First-principles data

Task: estimate the PBEsol result for the F_B defect in Mg2Ir5B2As (space group P4/mbm) (sublattice concentration 1/12) (remark: doubtful).
Answer: substitution energy 1.54 eV

Task: estimate the r2SCAN+D3(BJ)-ATM result for the neutral Vac_P defect (next to 2 Ga and 2 In) in ordered In0.75Ga0.25P0.5As0.5 (space group P-4m2) (cell size N_atoms = 32).
Answer: theoretical widest gap near the Fermi level 0.357 eV and theoretical gap between filled and empty levels 0.000 eV

Q: What does r2SCAN give for ordered Mg0.25Hg0.5Zn0.25S (space group R3m)?
A: The volume is 23.5 Å³ per atom.

Task: estimate the r2SCAN+rVV10 result for a (1 0 0) slab of Co6Pd intermetallic (space group I4/mmm) (t_film = 6.3 Å).
Answer: magnetic moment 1.70 μB per atom